Computed values

| Formula | Symmetry | System | Theory | Result |
|---|---|---|---|---|
| tetragonal chromium monoboride | - | - | PBEsol | DOS within ~0.2 eV of EF 0.529 states/eV per atom |
| gallium aluminum arsenide (Ga₂AlAs₃) | P3m1 | +2% uniaxial strain along [11-20] | LDA | strain energy 3.083 meV/atom; σ_uniaxial (tensile > 0) 2.169 GPa |